Calculated properties

Calculations on YMn4Fe8 (space group I4/mmm) with DFT (r2SCAN) yield a volume of 13.6 Å³/atom.